DFT results

| Compound | Case | Method | Remark | Result |
|---|---|---|---|---|
| the reaction Ir(C2H4)2(Cp)* + O* → Ir(cyclo[CCHCHCHCH])(C2H4)2* + OH* on Ir(111) | - | harmonic transition-state theory on RPBE//rev-vdW-DF2 | an adsorbate's ring lies on the surface, and has nearly left its metal; a lower path, on which other bonds change too, may exist | lg(k$_{rev}$/s⁻¹) at 300 °C, site-normalised, unit coverages -3.7 |
| α-aluminium oxide | defect pair of gallium incorporated on the aluminum sublattice and silicon incorporated on the aluminum sublattice, defect charge of -1 | DFT-r2SCAN | - | O Bader charge averaged over 3 atoms located 4.6 Å from the center of the defect -1.67 e |